## tetragonal HfTiMoCu (P4mm, tetragonal)
HISS results
density of states within about 0.4 eV of the Fermi level: 0.687 states/eV per atom

## hexagonal Mg2NiAl3 (P63/mmc, hexagonal), calcium replacing magnesium, dopant: Ca, 25%
DFT-PBEsol results
density of states within about 0.4 eV of the Fermi level: 0.366 states/eV per atom

## hexagonal Nb4InGaB2 (P-6m2, hexagonal), cadmium replacing indium, 1/4 substitution
vdW-DF3-opt1 results
density of states within about 0.4 eV of the Fermi level: 0.376 states/eV per atom

## Sn3Si5C6Ge2 (R3m), N substituting for C (site 3 of 6), 5.56% N
r²SCAN+rVV10 results
remark: doubtful: the cells may differ in a second way, such as a distortion that only some of them made, so their differences needn't come from the stated change
density of states within about 0.4 eV of the Fermi level: 0.139 states/eV per atom

## Sc5SiS4 (I4/m), Ni substituting for Si, 1 in 4
r²SCAN+rVV10 results
density of states within about 0.4 eV of the Fermi level: 0.390 states/eV per atom

## trigonal niobium hemicarbide (P-3m1, trigonal), bismuth replacing niobium, 1/18 substitution
r²SCAN+rVV10 results
density of states within about 0.4 eV of the Fermi level: 0.364 states/eV per atom

## monoclinic Sr10Si10O (C2/m, monoclinic)
vdW-DF3-opt2 results
density of states within about 0.4 eV of the Fermi level: 0.332 states/eV per atom

## tetragonal cobalt monotelluride (P4/nmm, tetragonal), gold replacing cobalt, 1/16 substitution
DFT (LDA) results
density of states within about 0.4 eV of the Fermi level: 0.985 states/eV per atom

## La2AgIn3 (P3m1)
HSE12s results
density of states within about 0.4 eV of the Fermi level: 0.277 states/eV per atom

## orthorhombic Hf3Ta2NbC6 (Pmm2, orthorhombic)
DFT-PBEsol results
density of states within about 0.4 eV of the Fermi level: 0.260 states/eV per atom

## tetragonal FeIrRhPd (P4mm, tetragonal), neutral iridium on the rhodium site, 32 atoms per supercell
mBEEF results
density of states within about 0.4 eV of the Fermi level: 0.932 states/eV per atom
spin polarisation near the Fermi level: -1.51 %
net spin moment of the cell: 0.218 μB
largest spin moment on one atom: 3.222 μB

## Zr4C3O (Cmmm), P substituting for O, 1 in 4
WC results
density of states within about 0.4 eV of the Fermi level: 0.258 states/eV per atom